First-principles data

[rVV10] Sn3O4 [P21/c], +2.4% biaxial strain in the (100) plane: volume = 17.7 Å³ per atom
[HSE03] L10 NiFe [P4/mmm] (remark: doubtful: it relaxed to a cell whose proportions differ from the given one's by over 8%; without LO-TO splitting): highest phonon wavenumber at q = 0 (without LO–TO splitting) = 257 1/cm
[PET-OMat-S+D3(BJ) (machine-learned potential)] LiAlSe2 [I-42d]: volume = 22.5 Å³ per atom
[DFT-r2SCAN] HfRhNiCu [Pmmm], +1.6% biaxial strain in the (001) plane, other dimensions held: lowest ω_opt(Γ) (< 0 if imaginary) = 126.9 1/cm